DFT results

We ran r²SCAN+rVV10 on the band of the bend of OH bonded to Si (mixed with the Si-O stretch of OH bonded to Si; motion of the slab's own bonds; one mode per cell) at the reacting site before the step O-H* + Ir(MeCp)(chd) → O-Ir(chd)* + MeCpH (chd = 1,3-cyclohexadiene) on α-cristobalite SiO₂(101) with a single-silanol density of 4.9 nm⁻² (in-plane cell area of 1.6 nm²) and found that its share of the named motion in the band is 60 %.